Simulation summary

Formula	Symmetry	Theory	Hole mass (harmonic mean over directions) [m_e]
Al2GaAs3	Cmc21	LMBJ	0.313